The (110) facet of B2 PdBe [Pm3̄m, cubic] (top layer PdBe, then PdBe) was studied in DFT-r2SCAN, where its mean tensile surface stress (τ_11 + τ_22)/2 equals 3.0 N/m.

Within DFT-r2SCAN, the (100) facet of perovskite SmNiO₃ [Pnma, orthorhombic] (top layer 2 O, then Sm) is found to have a mean tensile surface stress (τ_11 + τ_22)/2 of 1.2 N/m.

Within DFT-r2SCAN, the (112̄) facet of Ni₃Pd₇ [C2/m, monoclinic] (top layer Ni₃Pd₇, then Ni₃Pd₇) is found to have a mean tensile surface stress (τ_11 + τ_22)/2 of 1.6 N/m.

Within DFT-r2SCAN, the (110) facet of UCu₄Ag [F4̄3m, cubic] (top layer a half-occupied layer of Cu, then UCu₂Ag) is found to have a mean tensile surface stress (τ_11 + τ_22)/2 of 1.0 N/m.

The (101) facet of Mn₃GeC [I4/mcm, tetragonal] (top layer a half-occupied layer of C, then Mn) was studied in DFT-r2SCAN, where its mean tensile surface stress (τ_11 + τ_22)/2 equals 0.3 N/m.

Within r2SCAN+rVV10, the (101̄1) facet of La₃TiBi₅ [P6₃/mcm, hexagonal] (top layer a half-occupied layer of TiBi₂, then La) is found to have a mean tensile surface stress (τ_11 + τ_22)/2 of 1.4 N/m.

The (001) facet of ScGeSe [P4/nmm, tetragonal] (top layer Se, then Sc) was studied in DFT-r2SCAN, where its mean tensile surface stress (τ_11 + τ_22)/2 equals 2.9 N/m.

Within r2SCAN+rVV10, the (100) surface of SrTeO3·H2O [P21/c] (ending in H over O) is found to have a mean tensile surface stress (τ_11 + τ_22)/2 of 0.4 N/m.